Calculated properties

Crystal; Space group; System; Method; Remark; Result; expt.
monoclinic titanium(II) oxide; -; -; r²SCAN; -; density of states within about 0.2 eV of the Fermi level 0.347 states/eV per atom; -
cubic barium metastannate; Pm-3m; -; RPBE+D3; -; "shear modulus (Hill average) 86.53 GPa; Young's modulus (Hill average) 211.4 GPa; elastic constant C11 239.5 GPa; elastic constant C12 69.85 GPa; elastic constant C44 87.69 GPa; Poisson's ratio (Hill average) 0.221"; shear modulus 99.9 GPa (ceramic, 298 K, 95% dense), Young's modulus 244 GPa (cubic, ceramic), Poisson's ratio 0.22 (ceramic, 298 K, 95% dense, derived from measured E and G)
TiBrCl; P4/nmm; -; PET-OMat-S+D3(BJ) (machine-learned potential); without LO-TO splitting; highest zone-center phonon frequency 231 cm⁻¹; -
In2AlGaSb3As; P1; Hg substituting for In (next to 1 As and 3 Sb), 1 in 8; MACE-MPA-0 (machine-learned potential); -; substitution energy 0.5 eV; -
L12 Ni3Pt; Pm-3m; (111) surface, 4.2 Å film; GGA-PBE; -; work function 5.2 eV; -
rhombohedral elemental bismuth; R-3m; -; GGA-PBEsol; doubtful; density of states within about 0.2 eV of the Fermi level 0.080 states/eV per atom; -
CdI2-type magnesium diiodide; P-3m1; nanosheet, 3 layers; HSE06@PBE; -; ionization potential 7.0 eV; -
monoclinic ordered Sn0.5Ge0.25Si0.25O2; Pm; -; GGA-PBEsol; -; "lattice constant a 4.503 Å; lattice constant b 3.015 Å; lattice constant c 9.169 Å"; -
hexagonal MgBi(11-20); P-6m2; 5.5 Å film; GGA-PBEsol; -; density of states within about 0.2 eV of the Fermi level 0.533 states/eV per atom; -
GaAl2N3; P3m1; Sn substituting for Ga, 1 in 4; GGA-PBEsol; doubtful; "net spin moment of the cell 0.424 μB; largest spin moment on one atom 0.040 μB"; -
magnesium telluride (MgTe); -; (001) slab, about 12 Å thick, with S for the outermost Te; r2SCAN+SOC; -; calculated band gap 1.5 eV; -
half-Heusler HfNiSi(110); -; 10.1 Å film; PW91; -; calculated band gap 0.0 eV; -